DFT results

DFT (r2SCAN) run on orthorhombic MnIrP (manganese iridium phosphide) (space group Pnma, orthorhombic) finished: elastic stiffness constant C11 = 235 GPa, elastic stiffness constant C12 = 105 GPa, elastic stiffness constant C13 = 139 GPa, elastic stiffness constant C22 = 210 GPa, elastic stiffness constant C23 = 143 GPa, elastic stiffness constant C33 = 337 GPa
DFT (r2SCAN) run on tetragonal SrEuH2Br2 (space group P4mm, tetragonal) finished: average Bader volume per Sr atom = 18.5 Å^3, average Bader volume per Eu atom = 20.3 Å^3, average Bader volume per H atom = 11.0 Å^3, average Bader volume per Br atom = 33.4 Å^3
r2SCAN shifted to the HSE06 gap run on monoclinic RbLi2Be2F7 (rubidium lithium beryllium fluoride) (space group P2_1/c, monoclinic) finished: zero-frequency electronic refractive index = 1.35, high-frequency relative permittivity = 1.82, optical constant n at 589 nm = 1.35, long-wavelength Δn = 0.001, double refraction for 589 nm light = 0.001, Abbe coefficient = 130
DFT (r2SCAN) run on hexagonal Y3Mg3RhPtCu (space group P-6, hexagonal) finished: elastic stiffness constant C11 = 106 GPa, elastic stiffness constant C12 = 60.7 GPa, elastic stiffness constant C13 = 70.3 GPa, elastic stiffness constant C33 = 101 GPa, elastic stiffness constant C44 = 33.3 GPa